| crystal | space group | case | functional | remark | ΔV_rel (q = -1, EF = EV) [Å^3] | trace of the relaxation volume tensor for q = -1, EF at the CBM [Å^3] | dE_f/dε_∥ ((001) biaxial strain, tension positive, charge state -1, EF = E_VBM) [meV/%] | rate of change of the formation energy with uniaxial-stress tensile strain along [100], q = -1, Fermi energy at the valence band edge, lowest value over orientations [meV/%] | max ∂E_form/∂ε for [100] uniaxial stress, tension positive, maximum taken over orientations, charge state q = -1, εF = VBM [meV/%] |
|---|---|---|---|---|---|---|---|---|---|
| alpha-Al2O3 | R-3c | C on Al's site next to Y on Al's site, in its lowest form at each charge | DD-r2SCAN | not checked against measurements | 15.1 | 7.1 | -407 | -196 | -82 |
| 4H-SiC | - | B incorporated on the C sublattice neighboring Si on the C site, lowest-energy configuration for each charge state | DD-r2SCAN | not checked against measurements | 20.9 | 20.4 | -514 | -209 | -197 |